| formula | case | theory | remark | result |
|---|---|---|---|---|
| α-cristobalite SiO2(101) with 4.9 single silanols per nm² | reaction O-Zr(C5H5)(NMe2)2* + O3 → O-Zr(NMe2)2(C5H5O3)* (oxidant's insertion; following O-H* + ZrCp(NMe2)3 → O-Zr(C5H5)(NMe2)2* + HNMe2; the grafted Zr is bonded to one O of the surface), 1.63 nm² cell | transition-state theory on r²SCAN+rVV10 | not checked against measurements; an electron probably moves on adsorption; one determinant describes ozone poorly; the surface has already gained unpaired spins | log10 k_ads→TS (k in s⁻¹) at 100 °C 2.1; log10 k_ads→TS (k in s⁻¹) at 200 °C 4.1; log10 k_ads→TS (k in s⁻¹) at 300 °C 5.4; log10 k_ads→TS (k in s⁻¹) at 400 °C 6.3 |
| otherwise clean Si0.5Ge0.5 (001) surface with its 2×1 reconstruction | reaction H* + H* → H2(g) (recombinative desorption) at the two atoms of one dimer (Si-H and Si-H), periodic surface cell, 2.46 nm² | transition-state theory on r²SCAN+rVV10 | this method missed its lab check on barriers; one random arrangement of the alloy | log10 of k in 1/s for the activated step at a temperature of 400 °C -4.4; log10 of k in 1/s for the activated step at a temperature of 600 °C -0.3; log10 of k in 1/s for the activated step at a temperature of 800 °C 2.3; log10 of k in 1/s for the activated step at a temperature of 1000 °C 4.1 |
| otherwise H-covered Si(001)-2×1 with unrebonded SB steps | reaction SiCl4(g) → SiCl3* + Cl* (dissociative adsorption) at two neighbouring atoms of a step's edge (bare Si and bare Si), 4.73 nm² cell | transition-state theory on HSE06-D3(BJ)//r²SCAN+rVV10 | r2SCAN+rVV10 missed its lab check on barriers; a spin crossing wasn't calculated | log10 k_ads→TS (k in s⁻¹) at 800 °C 8.6; log10 k_ads→TS (k in s⁻¹) at 1000 °C 9.2 |